HfZrTiN₃ (P3m1), point defect V_Hf×, calculated in a cell of 24 atoms by r2SCAN => average outward relaxation of the first-neighbor shell around the defect 0.107 Å, maximum atomic displacement in the host lattice 0.136 Å